compound, case, functional, remark, length of the shortest adsorbate-to-surface H-In bond [Å], largest Δr(Si–H) upon adsorption [Å], largest Δr(Si–C) upon adsorption [Å]
SiHMe3 adsorbed on bare bixbyite In2O3(111), "coverage 0.56 per nm², intact", r2SCAN+rVV10, "at best metastable, as a reacted form is lower in r2SCAN+rVV10", 2.31, 0.024, -0.015